Pt3Sn (P6_3/mmc) | DFT-r2SCAN | Pt 5d PDOS at EF (states/eV/Pt atom): 0.49 | Sn 5s PDOS at EF (states/eV/Sn atom): 0.062 | Sn 5p PDOS at EF (states/eV/Sn atom): 0.20